{"compound": "glassy InGaZnO₄", "system": "O atom (bonded to 1 In, 2 Ga and 1 Zn; 2.98 Å from the defect) at an O vacancy holding one H (charge -1; as H on metal; the missing O was bonded to 2 Ga and 1 Zn; nearest metals Ga at 1.6 Å, Zn at 1.6 Å, Ga at 1.9 Å, Zn at 3.6 Å and Ga at 3.8 Å)", "method": "DFT (r2SCAN)", "remark": "such values missed their lab check; a learned potential made the glass; metals trap two of the electrons, and in HSE06 such forms are almost never as stable as charge +1; includes a lasting rearrangement of the glass", "¹⁷O quadrupolar coupling constant C_Q [MHz]": 3.55, "EFG asymmetry parameter η": 0.55}